Calculated properties

GeSiN2O [Cc], Cc order with 71% unlike pairs / PBEsol / E − E(P21 ordering) -1.196 meV/atom